Computed values

compound, case, method, remark, "lowest-energy removal cost among the sites examined, any ligands taken off the surface [eV]"
"S-covered Cu(110) at a coverage of 16.7 S atoms/nm², starting from the clean surface", "removal of one surface atom as Cu(g), 0.72 nm² supercell", r²SCAN+rVV10, "not checked against measurements; a rebuilt layer, which a real surface needn't reach; an upper bound", 4.54
"Si(100)-(2×1), with one OH and one H on each dimer, and every OH on the same side of the row, after replacing 1.7 OH per nm² by Cl", "removal of one surface atom as SiCl2(g), 1.18 nm² cell", HSE06//r²SCAN+rVV10, not checked against measurements; an upper bound, 5.75
"rearranged form of amorphous HfO2 with F, after adsorbing 5.0 HF per nm²", "removal of one surface atom as HfF4(g), 1.20 nm² cell", rev-vdW-DF2//r²SCAN+rVV10, "not checked against measurements; a rebuilt layer, which a real surface needn't reach; an upper bound; one patch of a glass that a learned potential made", 4.18
"wurtzite ZnO(0001), hydroxylated at 5.6 bridging OH per nm², with Cl substituted for 1.8 OH per nm²", "removal of one surface atom as ZnCl2(g), 1.08 nm² supercell", HSE06//r²SCAN+rVV10, "not checked against measurements; a rebuilt layer, which a real surface needn't reach; an upper bound; the polar slab has an unscreened field", 4.05
"initially bare diamond(100), with symmetric dimers (2×1), after adsorbing 11.9 H per nm²", "removal of one surface atom as CH(g), 1.01 nm² cell", r²SCAN+rVV10, not checked against measurements; an upper bound; r2SCAN+rVV10's magnetism here may be an artefact, 10.52
"Si0.5Ge0.5(100)-(2×1), with one H on each dimer atom, after adsorbing 2.4 HCl per nm²", "removal of one surface atom as GeH2(g), 1.23 nm² cell", r²SCAN+rVV10, "not checked against measurements; a rebuilt layer, which a real surface needn't reach; an upper bound; one random arrangement of the alloy", 3.06
"HF-adsorbed fluorinated m-ZrO2(-111) (rearranged, with surface F, 3.0 HF/nm²)", "removal of one surface atom as ZrF4(g), 1.33 nm² supercell", HSE06//r²SCAN+rVV10, "not checked against measurements; a rebuilt layer, which a real surface needn't reach; an upper bound", 1.39
"S-covered Mo(110) at a coverage of 4.8 S atoms/nm², starting from the clean surface", "removal of one surface atom as Mo(g), 0.84 nm² supercell", r²SCAN+rVV10, not checked against measurements; an upper bound, 7.16
"rearranged form of bare C54-TiSi2(001), after adsorbing 11.5 Cl per nm²", "removal of one surface atom as TiCl4(g), 1.57 nm² supercell", rev-vdW-DF2//r²SCAN+rVV10, "not checked against measurements; a rebuilt layer, which a real surface needn't reach; an upper bound", 0.48
"N-covered Al(110) at a coverage of 17.8 N atoms/nm², starting from the clean surface", "removal of one surface atom as Al(g), 0.90 nm² supercell", rev-vdW-DF2//r²SCAN+rVV10, "not checked against measurements; a rebuilt layer, which a real surface needn't reach; an upper bound", 3.89
"fluorine-modified amorphous InGaZnO4 (bare starting surface, 1.7 substitutions/nm², each replacing one O with 2 F)", "removal of one surface atom as GaF3(g), 1.16 nm² supercell", rev-vdW-DF2//r²SCAN+rVV10, not checked against measurements; an upper bound; one patch of a glass that a learned potential made, 4.24
"Cl-covered Pd(110) at a coverage of 2.3 Cl atoms/nm², starting from the clean surface", "removal of one surface atom as PdCl2(g), 0.86 nm² supercell", r²SCAN+rVV10, not checked against measurements; an upper bound; its electronic state is in doubt; r2SCAN+rVV10's magnetism here may be an artefact, 5.64
initially clean GaAs(110) with 2.2 adsorbed HF molecules per nm², "removal of one surface atom as GaF(g), 1.35 nm² supercell", RPBE//r²SCAN+rVV10, not checked against measurements; an upper bound, 1.56
"initially bare Ni(111), after adsorbing 9.6 H per nm²", "removal of one surface atom as Ni(g), 0.62 nm² cell", rev-vdW-DF2//r²SCAN+rVV10, not checked against measurements; an upper bound; its electronic state is in doubt, 6.16
initially clean GaN(10-10) with 4.1 adsorbed HCl molecules per nm², "removal of one surface atom as GaCl3(g), 0.99 nm² supercell", r²SCAN+rVV10, not checked against measurements; an upper bound, 6.76
"Cl-covered Pt(111) at a coverage of 7.5 Cl atoms/nm², starting from the clean surface", "removal of one surface atom as PtCl4(g), 0.80 nm² supercell", RPBE//r²SCAN+rVV10, not checked against measurements; an upper bound, 2.52